| crystal | space group | case | functional | remark | result |
|---|---|---|---|---|---|
| Mn6InGaC2 | P4/mmm | +3% biaxial strain in the (001) plane | DFT-PBE | doubtful | strain energy 17.28 meV atom⁻¹ |
| rutile SnO2 | P42/mnm | +1.5% uniaxial strain along [001] | rigid-ion Morse (force field) | - | strain energy 2.866 meV atom⁻¹; uniaxial stress (tension positive) 5.092 GPa |
| BiSbTe3 | R3m | +3% shear strain between [11-20] and [1-100] | SevenNet-0+D3(BJ) (machine-learned potential) | - | strain energy 1.404 meV atom⁻¹; shear stress τ 0.460 GPa |
| WMoS4 | - | sheet, -0.75% uniaxial strain in its plane, at right angles to a shortest lattice vector | PET-OMAD-S (machine-learned potential) | - | strain energy 0.608 meV atom⁻¹; uniaxial membrane stress (negative in compression) -0.906 N/m |
| HfTiVN3 | I4mm | +1% biaxial strain in the (001) plane, other dimensions held | MACE-MPA-0 (machine-learned potential) | - | strain energy 3.974 meV atom⁻¹; ⟨σ_∥⟩ (tension positive) 6.020 GPa |
| CoPtPdNi | Pm | -1% biaxial strain in the (001) plane | EAM (force field) | - | strain energy 1.209 meV atom⁻¹; ⟨σ_∥⟩ (tension positive) -1.534 GPa |
| ZnSiN2 | P3m1 | +1% biaxial strain in the (11-20) plane | DFT-PBE | - | strain energy 2.216 meV atom⁻¹; ⟨σ_∥⟩ (tension positive) 3.389 GPa |
| Nb2O5 | P2/m | -3% uniaxial strain along [010] | DFT-r2SCAN | doubtful | strain energy 14.87 meV atom⁻¹ |
| Ni2AuSn | Cmcm | -1.2% uniaxial strain along [100] | PET-MAD-S 1.6 (machine-learned potential) | - | strain energy 0.198 meV atom⁻¹; uniaxial stress (tension positive) -0.387 GPa |
| Bi2O3 | Fd-3m | +1% biaxial strain in the (111) plane | rev-vdW-DF2 | - | strain energy 0.514 meV atom⁻¹; ⟨σ_∥⟩ (tension positive) 0.685 GPa |
| MgGeN2 | P21/c | +2% biaxial strain in the (010) plane | revTPSS | - | strain energy 2.589 meV atom⁻¹; ⟨σ_∥⟩ (tension positive) 3.801 GPa |
| MgB2TiO6 | R-3 | +0.8% biaxial strain in the (11-20) plane | SevenNet-0 (machine-learned potential) | - | strain energy 0.916 meV atom⁻¹; ⟨σ_∥⟩ (tension positive) 1.924 GPa |
| ZrSnS2Se2 | - | sheet, +1% uniaxial strain along a shortest lattice vector | DFT-PBE | - | strain energy 0.757 meV atom⁻¹; uniaxial membrane stress (negative in compression) 0.615 N/m |
| Ba2ZrNbO6 | P4/mmm | +1% uniaxial strain along [100] | MACE-MPA-0 (machine-learned potential) | - | strain energy 1.089 meV atom⁻¹; uniaxial stress (tension positive) 2.313 GPa |
| WSSe | P-6m2 | -0.8% biaxial strain in the (0001) plane | PET-MAD-S 1.6+D3(BJ) (machine-learned potential) | - | strain energy 1.990 meV atom⁻¹; ⟨σ_∥⟩ (tension positive) -2.147 GPa |
| hexagonal ZnS | - | +2.4% uniaxial strain along [11-20], other dimensions held | DFT-PBEsol | - | strain energy 3.890 meV atom⁻¹; uniaxial stress (tension positive) 2.889 GPa |
| CuO | P42/mmc | -2% uniaxial strain along [110] | PET-MAD-S 1.6 (machine-learned potential) | - | strain energy 0.047 meV atom⁻¹; uniaxial stress (tension positive) -0.148 GPa |
| AlInMnNi | P4/mmm | +3% biaxial strain in the (001) plane | MACE-MPA-0 (machine-learned potential) | - | strain energy 7.481 meV atom⁻¹; ⟨σ_∥⟩ (tension positive) 2.728 GPa |
| stishovite (SiO2) | - | +3% uniaxial strain along [100], other dimensions held | BKS (force field) | - | strain energy 13.12 meV atom⁻¹; uniaxial stress (tension positive) 17.78 GPa |
| MoSSe | P63mc | +1.5% biaxial strain in the (0001) plane | DFT (LDA) | - | strain energy 6.267 meV atom⁻¹; ⟨σ_∥⟩ (tension positive) 3.790 GPa |
| Fe5CoPtNi | P4/mmm | +1.6% uniaxial strain along [010], other dimensions held | MACE-MPA-0 (machine-learned potential) | - | strain energy 2.048 meV atom⁻¹; uniaxial stress (tension positive) 3.300 GPa |
| KNaGa2Te4 | I422 | +2% uniaxial strain along [110] | DFT-PBEsol | - | strain energy 1.237 meV atom⁻¹; uniaxial stress (tension positive) 0.662 GPa |
| Sc2LuAlO6 | P-6m2 | -3% uniaxial strain along [0001] | PET-OMat-S (machine-learned potential) | - | strain energy 6.960 meV atom⁻¹; uniaxial stress (tension positive) -6.047 GPa |
| PdNiGe2 | P21/m | +1% biaxial strain in the (001) plane, other dimensions held | PET-MAD-S 1.6 (machine-learned potential) | - | strain energy 2.622 meV atom⁻¹; ⟨σ_∥⟩ (tension positive) 2.776 GPa |